Calculated properties

We ran TASK on an O vacancy near the interface between monoclinic HfO₂(001) and amorphous SiO₂, HfO₂ on top (0.5 Å into the monoclinic HfO2 from interface 2, at a site bonded to 2 Hf + 1 Si) (remark: one site in one model; the same calculation in HSE06 missed its lab check) and found that its (0/-1) charge transition level above the VBM of monoclinic HfO₂ is 4.84 eV and its (-1/-2) charge transition level above the VBM of monoclinic HfO₂ is 5.47 eV.